First-principles data

Formula	Space group	Functional	Calculated band gap [eV]
Cu3Ti	Fm-3m	vdW-DF2	0.00